compound	space group	system	functional	remark	result	lab value
monoclinic Cd4SeTe3	Cm, no. 8	+1.2% biaxial strain in the (100) plane	PW91	-	direction-averaged hole mass m_h (harmonic mean) 0.137 m_e; energy relative to the unstrained structure 2.082 meV/atom; average in-plane stress (σ_xx + σ_yy)/2 (tensile > 0) 0.777 GPa	-
trigonal W2ZrS6	P3m1, no. 156	-1% biaxial strain in the (0001) plane	GFN1-xTB (tight binding)	-	cell volume per atom 18 Å³ per atom	-
trigonal silicon carbide	P3m1, no. 156	-	HSE06@PBE	-	theoretical band-gap energy 1.9 eV	SiC (4H, P63mc): band gap 3.26 eV (indirect)
tetragonal WRu2Co	P4/mmm, no. 123	on the lattice of TaRu2Co	GGA-PBEsol	-	theoretical band-gap energy 0.0 eV	-
monoclinic Mo2CoNiSi8	P2/m, no. 10	at 12 GPa	SCAN	-	electronic DOS in a window of about ±0.4 eV centered on the Fermi energy 0.264 states/eV per atom	-
trigonal Co3Ag2Cu	P3m1, no. 156	+1.6% biaxial strain in the (0001) plane, other dimensions held	EAM (force field)	-	energy relative to the unstrained structure 6.792 meV/atom; average in-plane stress (σ_xx + σ_yy)/2 (tensile > 0) 4.880 GPa	-
trigonal Mg3Cd3SeTe5	P3m1, no. 156	+2.4% biaxial strain in the (10-10) plane	r²SCAN	-	direction-averaged hole mass m_h (harmonic mean) 0.363 m_e; energy relative to the unstrained structure 6.962 meV/atom; average in-plane stress (σ_xx + σ_yy)/2 (tensile > 0) 1.443 GPa	-
rhombohedral Sc2AlBiO6	R3, no. 146	R3 order with 38% unlike pairs	GGA-PBE	doubtful: it includes the strain energy of another functional's geometry	E − E(R3 order, 100% unlike pairs) -10.59 meV/atom	-
fcc titanium	-	-	GGA-PBE	-	electronic DOS in a window of about ±0.4 eV centered on the Fermi energy 1.692 states/eV per atom	-
rhombohedral HgCd4S3Se2	R3m, no. 160	-	MACE-MPA-0 (machine-learned potential)	-	Hill-averaged shear modulus G_H 13.01 GPa; modulus of elasticity (Hill average) 35.61 GPa; elastic constant C11 67.43 GPa; elastic constant C12 35.59 GPa; elastic constant C13 31.56 GPa; elastic constant C33 73.21 GPa	-
monoclinic SnPSe3	P21/c, no. 14	-3% uniaxial strain along [100]	PET-MAD-S 1.6 (machine-learned potential)	-	energy relative to the unstrained structure 3.563 meV/atom; tension-positive uniaxial stress -1.424 GPa	-
rhombohedral CuGeSTe	R3m, no. 160	-	GGA-PBEsol	-	electronic DOS in a window of about ±0.2 eV centered on the Fermi energy 0.400 states/eV per atom; avg. Fermi velocity v_F 6.998 10⁵ m/s	-
GeSiO4	P63	-	GGA-PBE	-	theoretical E_g (direct) 4.142 eV	-
orthorhombic Ta2NbAl9	Fmmm, no. 69	+0.8% uniaxial strain along [001]	GGA-PBE	-	a 5.452 Å; unit-cell edge length b 8.581 Å; cell parameter along the c axis 16.50 Å; ρ_calc 6.003 g cm⁻³; avg. NN distance r_NN 2.726 Å; shortest Ta–neighbor distance in the first coordination shell 2.726 Å	-
Al4NAsSb2	R3m	-	PET-OMat-S (machine-learned potential)	-	cell volume per atom 23 Å³ per atom	-
Co5Ag2Cu	P3m1	-	MACE-MPA-0 (machine-learned potential)	-	lowest zone-center optical phonon frequency (negative if imaginary) 35.03 cm⁻¹	-